DFT results

| Crystal | Space group | System | Method | Remark | Result |
|---|---|---|---|---|---|
| rhombohedral CsClF6 | R-3m | - | PET-MAD-S 1.6 (machine-learned potential) | - | C44 8.82 GPa; ν_VRH 0.324; polycrystalline P-wave velocity 2.472 km s⁻¹; transverse acoustic velocity v_T in polycrystalline form 1.262 km s⁻¹; Debye temperature Θ_D from the average sound velocity 162.1 K |
| WMoS4 | - | neutral S-on-W antisite in a sheet, 24-atom cell, from the pure elements | DFT-LDA | doubtful: it includes the strain energy of another functional's geometry | energy of formation 5.7 eV |
| cubic Ca2RhPd | Fm-3m | neutral H_i center, 32-atom cell, chemical potentials of the pure elements | BLYP | doubtful: it includes the strain energy of another functional's geometry | energy of formation -0.5 eV |
| tetragonal CaMgTe2Mo2O12 | P-4 | - | r2SCAN meta-GGA | doubtful: it includes the strain energy of another functional's geometry | formation energy referenced to the P21212 phases of MgTeMoO6 and CaTeMoO6 -1.982 meV per atom |